PET-OMat-S (machine-learned potential) predicts that MnFe$_{3}$Pt in I4mm has a VRH shear modulus G of 56.28 GPa, a Young's modulus E in the Hill approximation of 146.9 GPa, an elastic modulus C$_{11}$ of 161.3 GPa, an elastic modulus C$_{12}$ of 91.73 GPa, an elastic modulus C$_{13}$ of 115.4 GPa and an elastic modulus C$_{33}$ of 168.1 GPa.